Crystal; Case; Method; Remark; Smallest bonded Cu–Cu distance [Å]; max. Cu-Cu bond distance [Å]; d(Cu–Mg_ads) [Å]
bare Cu(111) slab; "surface Cu atom (bonded to 9 Cu, and to Mg of the adsorbate; level with the adsorbate-free surface's top heavy atom; one of 3 alike) beside reacted MgCp2 (split into C5H5Mg (on Cu) and C5H5 (on Cu)), areal coverage of 1.14 per square nanometer"; r2SCAN+rVV10; other products may be lower; 2.48; 2.53; 2.65